Simulation summary

We ran r²SCAN on a periodically ordered alloy containing 1 As_P per 8 P lattice sites in indium phosphide in F-43m (neutral In8P7As cell of symmetry F-43m, in tension along [111], other stresses relaxed) and found that its In-P bond length (most elongated bond of this type) under a tensile strain of 0% is 2.567 Å, its In-P bond length (most elongated bond of this type) under a tensile strain of 1% is 2.580 Å, its In-P bond length (most elongated bond of this type) under a tensile strain of 2.5% is 2.601 Å, its In-P bond length (most elongated bond of this type) under a tensile strain of 5% is 2.640 Å, its In-P bond length (most elongated bond of this type) under a tensile strain of 7.5% is 2.689 Å and its In-P bond length (most elongated bond of this type) under a tensile strain of 10% is 2.744 Å.